Computed values

With DD-PBE0 on HSE06 geometries, we obtain for the barium-niobium pair (Ba_Hf–Nb_Hf) in m-HfO2 (charge -2, spin 1/2, about C1 symmetry, nucleus: Ba with 7 O at 2.37 to 2.59 Å, part of the defect, 3.34 Å from the atom with the most spin) a net spin on the atom (in its Voronoi cell) of 0.000 electrons.
Calculations on the gas-phase ligand exchange Ti(N(CH3)2)3Cp + AlCl3 → Ti(N(CH3)2)3Cl + AlCpCl2 with transition-state theory with Eckart tunneling on ωB97M-V//ωB97X-D3(BJ) (remark: not checked against measurements; a lower saddle may exist; a far lower saddle may exist; the pair may be trapped as a complex; another path may be far faster) yield a log10 of the rate constant in cm³ molecule⁻¹ s⁻¹ (100 °C, high-pressure limit) of -16.8, a log10 of the rate constant in cm³ molecule⁻¹ s⁻¹ (200 °C, high-pressure limit) of -16.6, a log10 of the rate constant in cm³ molecule⁻¹ s⁻¹ (300 °C, high-pressure limit) of -16.5 and a log10 of the rate constant in cm³ molecule⁻¹ s⁻¹ (400 °C, high-pressure limit) of -16.4.
Calculations on the gas-phase silylation W(CH3)6 + SiH4 → W(SiH3)(CH3)5 + CH4 with ωB97M-V//ωB97X-D3(BJ) (remark: not checked against measurements) yield an activation enthalpy at 298 K (from separated reactants, singlet path) of 50.6 kJ/mol.
With transition-state theory with Eckart tunneling on ωB97M-V//ωB97X-D3(BJ), we obtain for the gas-phase protolysis Co(EtCp)2 + N2H4 → Co(NH2NH)(EtCp) + EtCpH (EtCpH: 1-ethylcyclopentadiene) (remark: this method missed its lab check on rates) a log10 of the reaction probability per collision (100 °C, high-pressure limit) of -22.8, a log10 of the reaction probability per collision (200 °C, high-pressure limit) of -19.2, a log10 of the reaction probability per collision (300 °C, high-pressure limit) of -16.8 and a log10 of the reaction probability per collision (400 °C, high-pressure limit) of -15.1.
Calculations on the reaction P=O + H2 → P(H)-OH of one molecule with one P=O bond in BPSG (Si28B6P4O75 model, Si:B:P = 14:3:2) (lowest-lying among such bonds considered) with PBE0-D3(BJ) on r2SCAN+rVV10 geometries (remark: barely checked against measurements; the glass is a bond-switching model; probably about 0.2 eV too low, to judge by coupled cluster on molecules) yield a transition-state energy (relative to the free gas and the empty glass) of 1.41 eV.
With DFT (r2SCAN), we obtain for P bound to the Ta vacancy in TaN [P-62m] (lowest in energy of the symmetry-distinct Ta sites, P–N coordination number 3) (remark: not checked against measurements; the small cell strains the interstitial, raising its energy; includes the vacancy's move to another kind of site) a binding energy of interstitial P to the vacancy (positive if they attract, without zero-point energy) of 3.62 eV and a binding energy of interstitial P to the vacancy (positive if they attract, with zero-point energy) of 3.64 eV.
With DFT (r2SCAN), we obtain for a rhodium dopant on a magnesium site (Rh_Mg) in B1 MgO (lowest-energy structure taken separately for each charge) (remark: not checked against measurements) a relaxation volume (charge +1, Fermi level at the valence band top) of 1.2 Å³, a relaxation volume (charge +1, Fermi level at the conduction band bottom) of 11.0 Å³, a slope of the formation energy with tensile biaxial strain in the (001) plane (charge +1, Fermi level at the valence band top) of -17 meV/% and a slope of the formation energy with tensile strain under uniaxial stress along [110] (charge +1, Fermi level at the valence band top) of -8 meV/%.
Calculations on grain-boundary diffusion of C along the (11-22)[1-100] symmetric tilt boundary of hcp Ru with DFT (PBEsol) (remark: the same calculation in r2SCAN missed its lab check) yield a migration barrier of the interstitial C (along [1-100]) of 2.06 eV and a migration barrier of the interstitial C (along [11-2-3]) of 1.81 eV.
Calculations on a Ru atom (bonded to 10 C, and to Si of the surface) of intact adsorbed RuCp2 on bare β-Si3N4(10-10) (coverage 0.76 per nm²) with HSE06 ΔSCF on r2SCAN+rVV10 geometries (remark: its lab check passed, but had no case like this; its calibration, in a metal, may not carry over; less sure, as electrons probably drifted into a level that the hole pulls down; less sure for a transition metal in a compound) yield a core-level Ru 3d5/2 binding energy (from the vacuum level of the adsorbate-free surface, calibrated to one measured line) of 287.99 eV.
Calculations on the reaction HCN* → CN* + H* on Si-terminated HfSi(210) (axes b < c < a) with harmonic transition-state theory on rev-vdW-DF2 (remark: this method missed its lab check on barriers) yield a log10 of the forward rate constant in s⁻¹ (200 °C) of 5.8, a log10 of the forward rate constant in s⁻¹ (300 °C) of 7.2, a log10 of the forward rate constant in s⁻¹ (400 °C) of 8.2, a log10 of the backward rate constant in s⁻¹ (300 °C, per site at unit coverages) of 7.2 and a log10 of the reaction probability per collision from the gas (300 °C) of 0.0.
With r2SCAN+rVV10 on rescaled r2SCAN geometries, we obtain for C bound to the Rh vacancy in RhSi [Pnma] (C adjacent to 4 Si and 1 Rh, with off-site displacement of host Si) (remark: not checked against measurements) a binding energy of interstitial C to the vacancy (positive if they attract, without zero-point energy) of 1.80 eV and a binding energy of interstitial C to the vacancy (positive if they attract, with zero-point energy from r2SCAN) of 1.80 eV.
Calculations on an O atom (bonded to 2 Ga and 1 Zn; 3.64 Å from the defect) at an O vacancy holding one H (charge +1; as H on metal; the missing O was bonded to 1 In, 1 Ga and 1 Zn; nearest metals Zn at 1.8 Å, In at 2.0 Å, Ga at 2.5 Å, Ga at 3.3 Å and In at 3.7 Å) in a-InGaZnO4 cooled at a rate of 3 × 10¹² K/s with DFT (r2SCAN) (remark: not checked against measurements; a learned potential made the glass; without the cell's charged background, about 0.2 eV higher per unit of positive charge; with the core hole its sign may differ) yield an initial-state O 1s binding-energy shift (relative to its element's mean in the defect-free film) of 0.74 eV and an initial-state O 1s binding-energy shift (relative to the same atom without the defect) of -0.04 eV.
With LAK on r2SCAN geometries, we obtain for InGaZnO4 (R3m) with Re on 11.1% of the Zn sites (1.4×10²¹ cm⁻³) (crystal with Ga and Zn in separate layers, periodic array of neutral dopants, at the undoped r2SCAN lattice, site symmetry 1, no spin-orbit coupling) (remark: the same calculation in HSE06 missed its lab check; another form is close in energy, and other methods may prefer it) a rise of the absorption edge (undoped host with as many electrons in rigid bands) of 1.323 eV, an optical effective mass (undoped host with as many electrons in rigid bands) of 0.466 m_e and a unscreened plasma energy (undoped host with as many electrons in rigid bands) of 2.01 eV.
With r2SCAN+rVV10, we obtain for a short-circuited Ru(0001)/Hf0.5Zr0.5O2(111)/Ru(0001) capacitor with a polar Pca2_1 film (6 cation planes thick, ordered alloy, hcp Ru strained to fit the film, abrupt single-domain model, polarization counted from cubic fluorite, with In in place of all the outermost cations and 1/2 O removed for each outermost cation at its top interface, polarized toward the top interface, planes counted from the interface that the polarization points away from) (remark: not checked against measurements) an out-of-plane polar cation-anion offset in cation plane 1 of 0.19 Å, an out-of-plane polar cation-anion offset in cation plane 2 of 0.22 Å, an out-of-plane polar cation-anion offset in cation plane 3 of 0.21 Å, an out-of-plane polar cation-anion offset in cation plane 4 of 0.21 Å and an out-of-plane polar cation-anion offset in cation plane 5 of 0.22 Å.
With r2SCAN+rVV10, we obtain for a single Pt adatom on free-standing pristine monolayer 1H-WSe2 under 4% biaxial tensile strain (remark: this method missed its lab check) a binding energy (at its deepest site, against the free atom, positive if bound) of 3.21 eV and an energy relative to bulk Pt (at its deepest site) of 2.90 eV.
With r2SCAN+rVV10, we obtain for AlGaSe3 quintuple layer of α-In2Se3 type (Se-Ga-Se-Al-Se from the top) (reaction coordinate s = path length over all atoms, coherent switching at fixed lattice starting with the fourfold metal below and sixfold above, polar form: fourfold metal below) (remark: not checked against measurements) a height of the middle anion above the metals' mean at s = 4.47 Å of -0.39 Å.
Calculations on interstitially incorporated B in amorphous W4N (optimized from starting points in the largest free-volume pockets, avg. over sites) with DFT (r2SCAN) (remark: a learned potential made the glass) yield a Bader charge of B (at the easiest hop's saddle) of -0.49 e, a Bader volume of B (at the easiest hop's saddle) of 8.7 Å³, a magnetic moment of B (at the easiest hop's saddle) of 0 μB and a distance from B to its nearest atom (at the easiest hop's saddle) of 1.89 Å.
Calculations on interstitial K in cristobalite-like GeSe2 [I-42d] with r2SCAN+rVV10 (remark: this charge state isn't settled) yield a distance from the K atom to its nearest neighbour, Se (charge -1) of 2.88 Å and a distance from the K atom to its nearest neighbour, Se (charge -3) of 2.92 Å.
Calculations on the reaction Ca-O + H2 → Ca-H + H-O of one molecule with one Ca-O bond in amorphous CaMgSi2O6 (at one 2.47 Å bond picked as typical, with the attacked Ca bonded to 5 O, and the leaving O to 1 Si, 2 Mg and 1 Ca at angles of 92°, 97° and 117° to the bond) with r2SCAN on r2SCAN+rVV10 geometries (remark: barely checked against measurements; a learned potential made the glass; other bonds change too; probably about 0.2 eV too low, to judge by coupled cluster on molecules; the search is unsure in glasses with a metal; includes a lasting rearrangement of the glass) yield a transition-state energy (relative to the free gas and the empty glass) of 2.86 eV.
Calculations on gaseous Zn2(C17H32N3)2(Et)2 (C17H32N3 has SMILES CCN(CC)C(=NC1CCCCC1)[N-]C1CCCCC1) (from the crystal with space group P-1) with rev-vdW-DF2 yield a dipole moment of 4.36 D, a lowest harmonic wavenumber of 16 cm-1, a mean Zn-N bond length of 2.004 Å and a mean Zn-C bond length of 1.979 Å.
With LAK ΔSCF on r2SCAN geometries, we obtain for an O atom (neighbours Zn at 1.96 Å (which has 4 O), In at 2.09 Å (5 O), In at 2.11 Å (7 O); 2.72 Å from the defect) at interstitial H (charge -1; as H on metal; nearest metals In at 1.8 Å, In at 1.9 Å, Zn at 2.7 Å, Zn at 3.0 Å and In at 3.2 Å) in amorphous 2:1:1 indium-gallium-zinc oxide (remark: not checked against measurements; a learned potential made the glass; usually not the lowest form at this charge; without the cell's charged background, about 0.2 eV higher per unit of positive charge) a core-level O 1s binding-energy shift (relative to its element's mean in the defect-free film) of -0.99 eV.
With harmonic transition-state theory on RPBE//rev-vdW-DF2, we obtain for the reaction Mo(C6H6)2* → Mo(cyclo[CCHCHCHCHCH])(C6H6)* + H* on Si-terminated Mo5Si3(110) a log10 of the forward rate constant in s⁻¹ (200 °C) of -0.9, a log10 of the forward rate constant in s⁻¹ (300 °C) of 1.4, a log10 of the forward rate constant in s⁻¹ (400 °C) of 3.1, a log10 of the backward rate constant in s⁻¹ (300 °C, per site at unit coverages) of -8.4 and a log10 of the reaction probability per collision from the gas (300 °C) of -14.1.
With HSE06 on r2SCAN geometries, we obtain for an O atom (bonded to 3 In at 2.02 to 2.10 Å) in amorphous In-Ga-Zn oxide (In:Ga:Zn = 3:2:1) (defect-free, quenched sample 7) (remark: such values missed their lab check; a learned potential made the glass) a quadrupole coupling C_Q of ¹⁷O of 5.62 MHz.
With binary-encounter-Bethe (BEB) theory on G0W0 levels//ωB97X-D3(BJ), we obtain for gaseous GaMe2Br (name: bromodimethylgallium) (remark: not checked against measurements) a total electron-impact ionization cross section at 10 eV of 0.0158 Å², a total electron-impact ionization cross section at 12 eV of 0.784 Å², a total electron-impact ionization cross section at 15 eV of 2.50 Å², a total electron-impact ionization cross section at 20 eV of 5.89 Å², a total electron-impact ionization cross section at 30 eV of 10.2 Å² and a total electron-impact ionization cross section at 50 eV of 13.4 Å².